DFT results

At the HSE06 level, a substitutional Ti impurity at the B site (Ti(B)) in cubic boron nitride (charge 0, spin 1/2, about D2d symmetry, nucleus: B with 4 N at 1.56 Å, 3.62 Å from the atom with the most spin, mean of 2 alike) shows a quadrupole coupling eQVzz/h of ¹¹B of -0.05 MHz and a net spin on the atom (in its Voronoi cell) of 0.000 electrons.